First-principles data

Within r2SCAN meta-GGA, AuZn8Ga2 (space group C2/m) is found to have an unscreened free-carrier plasma energy ħω_p of 6.20 eV, a smallest principal Drude plasma energy ħω_p of 4.82 eV, a ħω of the lowest plasmon of 12.11 eV, a plasmonic FOM (−Re ε/Im ε) at 633 nm of 0.76, a solar energy absorption of an opaque layer of 21 % and a T_lum (film thickness 10 nm) of 11 %.